Calculated properties

Within ωB97M(2) with measured sublimation enthalpies, the reaction NiCp2(g) + HCHO(g) → Ni(s) + 2 CpH(g) + CO(g) (remark: the same calculation in ωB97M-V missed its lab check) is found to have a change in enthalpy on reaction, ΔH, at 298 K of 0.18 eV. the reaction Cu(hfac)2(g) + 2 AlH3(N(CH3)3)(g) → Cu(s) + 2 AlH2(hfac)(g) + 2 N(CH3)3(g) + H2(g) (hfac: hexafluoroacetylacetonate) was studied in ωB97M-V with measured sublimation enthalpies (remark: this method missed its lab check), where its change in enthalpy on reaction, ΔH, at 298 K equals -2.73 eV. Within ωB97M(2) with measured sublimation enthalpies, the reaction WOCl4(g) + 2/3 CH3CH2OH(g) → W(s) + 1/3 CO2(g) + CO(g) + 4 HCl(g) (remark: the same calculation in ωB97M-V missed its lab check) is found to have a change in enthalpy on reaction, ΔH, at 298 K of 2.65 eV. the reaction Ti(CH3)2Cp2(g) + 2 SiHCl3(g) + 18 H2(g) → TiSi2(s) + 12 CH4(g) + 6 HCl(g) was studied in ωB97M-V with measured sublimation enthalpies and rev-vdW-DF2's formation energy of the solid (remark: this method missed its lab check), where its change in enthalpy on reaction, ΔH, at 298 K equals -7.97 eV. Within ωB97M-V with measured sublimation enthalpies, the reaction Ru(C6H6)(chd)(g) + 31/3 O3(g) → Ru(s) + 12 CO2(g) + 7 H2O(g) (chd: 1,3-cyclohexadiene) (remark: this method missed its lab check) is found to have a change in enthalpy on reaction, ΔH, at 298 K of -87.66 eV. Within CCSD(T) with measured sublimation enthalpies and rev-vdW-DF2's formation energy of the solid, the reaction Ru(C6H6)(chd)(g) + AlH3(N(CH3)3)(g) → RuAl(s) + C6H6(g) + 3/4 N(CH3)3(g) + 13/4 C2H4(g) + 1/4 HCN(g) (chd: 1,3-cyclohexadiene) is found to have a change in enthalpy on reaction, ΔH, at 298 K of -0.72 eV. the reaction CoCp(CO)2(g) + 12 N2O(g) → Co(s) + 7 CO2(g) + 5/2 H2(g) + 12 N2(g) was studied in ωB97M(2) with measured sublimation enthalpies (remark: the same calculation in ωB97M-V missed its lab check), where its change in enthalpy on reaction, ΔH, at 298 K equals -34.91 eV. Within ωB97M(2) with measured sublimation enthalpies and rev-vdW-DF2's formation energy of the solid, the reaction CoCp2(g) + 10/3 SiH2Cl2(g) → CoSi2(s) + 2/3 CpH(g) + 4/3 SiHCl3(g) + 10/3 C2H2(g) + H2(g) + 8/3 HCl(g) (remark: the same calculation in ωB97M-V missed its lab check) is found to have a change in enthalpy on reaction, ΔH, at 298 K of 7.43 eV. the reaction Sc(N(CH3)2)3(g) + SiHCl3(g) → ScSi(s) + 14/5 CH3NCH2(g) + 1/5 HCN(g) + 1/2 H2(g) + 1/5 CH4(g) + 3 HCl(g) was studied in ωB97M-V with measured sublimation enthalpies and rev-vdW-DF2's formation energy of the solid (remark: this method missed its lab check), where its change in enthalpy on reaction, ΔH, at 298 K equals 4.48 eV. the reaction MoF5(g) + 27/4 SiH2I2(g) → MoSi2(s) + 1/4 SiF4(g) + 4 SiFI3(g) + 1/2 SiHI3(g) + 13/2 H2(g) was studied in CCSD(T) with measured sublimation enthalpies and rev-vdW-DF2's formation energy of the solid, where its change in enthalpy on reaction, ΔH, at 298 K equals -9.19 eV. the reaction Rh(Me-amd)(CO)2(g) + O2(g) → Rh(s) + CH3NC(CH3)NCH2(g) + 2 CO2(g) + 1/2 H2(g) (Me-amd: N,N'-dimethylacetamidinate) was studied in CCSD(T) with measured sublimation enthalpies, where its change in enthalpy on reaction, ΔH, at 298 K equals -4.21 eV. the reaction MoO2(acac)2(g) + 3/4 Al(CH3)3(g) → Mo(s) + 3/4 Al(acac)(CH3)2(g) + 1/2 CH2CCHCCH(g) + 9/2 HCHO(g) (acac: acetylacetonate) was studied in CCSD(T) with measured sublimation enthalpies, where its change in enthalpy on reaction, ΔH, at 298 K equals 5.24 eV.